Simulation summary

## Rb2K3NaF6 [C2]
HSE results
heat of formation: -2.70 eV/atom

## Tl6WO12 [R-3]
GGA-PBEsol results
calculated direct gap E_g,dir: 0.219 eV

## NbSi4GeC4 [Cm]
r2SCAN+SOC results
remark: doubtful: it includes the strain energy of another functional's geometry
heat of formation: 0.08 eV/atom

## ordered Al0.75Ga0.25O [P1]
r²SCAN results
atomic volume: 14.8 A^3/atom